Computed values

Q: What does HSE06 hybrid DFT give for a Tc dopant on a Hf site in monoclinic hafnium oxide in #14 (charge -2, spin 1/2, about C1 symmetry, nucleus: Hf with 7 O at 2.00 to 2.25 Å, 3.28 Å from the atom with the most spin)?
A: The Voronoi atomic spin population ρ is 0.000 electrons.